Computed values

Crystal, Space group, System, Method, Strain perpendicular to the (0001) plane [%]
FeAl2F9, P-3m1, +1% biaxial strain in the (0001) plane, DFT (PBE), -1.057
In3GaSe3S, P3m1, -4.5% biaxial strain in the (0001) plane, PBE+D3(BJ), 2.570